## La2O2(SeO3) (space group No. 7)
r²SCAN shifted to the HSE06 gap results
long-wavelength refractive index: 1.91
high-frequency dielectric constant: 3.63
RI at 589 nm: 1.94
long-wavelength birefringence: 0.042
Δn(589 nm): 0.046
ν_d: 38

## C10H10AuCl5N2 (space group No. 72)
r²SCAN+rVV10 shifted to the HSE06 gap results
long-wavelength refractive index: 1.89
high-frequency dielectric constant: 3.58
RI at 589 nm: 1.97
long-wavelength birefringence: 0.292
Δn(589 nm): 0.355
photon energy at which the direct absorption coefficient reaches 1 μm⁻¹: 3.28 eV

## CaMnB2O5 (space group No. 14)
r²SCAN+U shifted to the HSE06 gap results
long-wavelength refractive index: 1.72
high-frequency dielectric constant: 2.95
RI at 589 nm: 1.74
long-wavelength birefringence: 0.030
Δn(589 nm): 0.030
ν_d: 55

## Mg(CH2N5)2·4H2O (space group No. 2)
r²SCAN+rVV10 shifted to the HSE06 gap results
long-wavelength refractive index: 1.65
high-frequency dielectric constant: 2.71
RI at 589 nm: 1.67
long-wavelength birefringence: 0.250
Δn(589 nm): 0.267
ν_d: 45

## CsNaPtH6 (space group No. 149)
r²SCAN shifted to the HSE06 gap results
long-wavelength refractive index: 1.73
high-frequency dielectric constant: 3.00
RI at 589 nm: 1.77
long-wavelength birefringence: 0.027
Δn(589 nm): 0.031
ν_d: 25

## Mg4GeS6 (space group No. 9)
r²SCAN shifted to the HSE06 gap results
long-wavelength refractive index: 2.11
high-frequency dielectric constant: 4.45
RI at 589 nm: 2.18
long-wavelength birefringence: 0.023
Δn(589 nm): 0.026
ν_d: 23

## C14H12O3 (space group No. 2)
r²SCAN+rVV10 shifted to the HSE06 gap results
long-wavelength refractive index: 1.79
high-frequency dielectric constant: 3.19
RI at 589 nm: 1.84
long-wavelength birefringence: 0.246
Δn(589 nm): 0.280
ν_d: 20

## Li3MnV(P2O7)2 (space group No. 1)
r²SCAN+U shifted to the HSE06 gap results
long-wavelength refractive index: 1.62
high-frequency dielectric constant: 2.62
RI at 589 nm: 1.64
long-wavelength birefringence: 0.044
Δn(589 nm): 0.055
ν_d: 43

## C10H8N2S (space group No. 2)
r²SCAN+rVV10 shifted to the HSE06 gap results
long-wavelength refractive index: 1.88
high-frequency dielectric constant: 3.52
RI at 589 nm: 1.94
long-wavelength birefringence: 0.379
Δn(589 nm): 0.434
ν_d: 19

## Cs2Pb2S3 (space group No. 14)
r²SCAN shifted to the HSE06 gap + spin-orbit coupling results
long-wavelength refractive index: 2.42
high-frequency dielectric constant: 5.87
RI at 589 nm: 2.91
long-wavelength birefringence: 0.290
Δn(589 nm): 0.626
photon energy at which the direct absorption coefficient reaches 1 μm⁻¹: 1.97 eV

## C7H5CuN4S (space group P21/c)
r²SCAN+rVV10 shifted to the HSE06 gap results
long-wavelength refractive index: 1.97
high-frequency dielectric constant: 3.88
RI at 589 nm: 2.10
long-wavelength birefringence: 0.328
Δn(589 nm): 0.396
photon energy at which the direct absorption coefficient reaches 1 μm⁻¹: 2.57 eV

## K7O2ICl2 (space group No. 139)
r²SCAN+rVV10 shifted to the HSE06 gap results
long-wavelength refractive index: 1.63
high-frequency dielectric constant: 2.64
RI at 589 nm: 1.70
long-wavelength birefringence: 0.016
Δn(589 nm): 0.002
photon energy at which the direct absorption coefficient reaches 1 μm⁻¹: 2.34 eV

## In2GaAlSe6 (space group C2/c)
r²SCAN+rVV10 shifted to the HSE06 gap results
long-wavelength refractive index: 2.71
high-frequency dielectric constant: 7.34
RI at 589 nm: 3.11
long-wavelength birefringence: 0.054
Δn(589 nm): 0.152
photon energy at which the direct absorption coefficient reaches 1 μm⁻¹: 1.94 eV

## SrS3 (space group No. 41)
r²SCAN+rVV10 shifted to the HSE06 gap results
long-wavelength refractive index: 2.25
high-frequency dielectric constant: 5.05
RI at 589 nm: 2.40
long-wavelength birefringence: 0.118
Δn(589 nm): 0.116
photon energy at which the direct absorption coefficient reaches 1 μm⁻¹: 2.45 eV

## AgCu2TeO6 (space group No. 15)
r²SCAN shifted to the HSE06 gap results
long-wavelength refractive index: 2.55
high-frequency dielectric constant: 6.52
RI at 589 nm: 3.58
long-wavelength birefringence: 0.295
Δn(589 nm): 3.271
photon energy at which the direct absorption coefficient reaches 1 μm⁻¹: 1.79 eV

## NaAuP2 (space group No. 15)
r²SCAN shifted to the HSE06 gap results
long-wavelength refractive index: 3.17
high-frequency dielectric constant: 10.0
RI at 589 nm: 3.80
long-wavelength birefringence: 0.462
Δn(589 nm): 0.759
photon energy at which the direct absorption coefficient reaches 1 μm⁻¹: 1.29 eV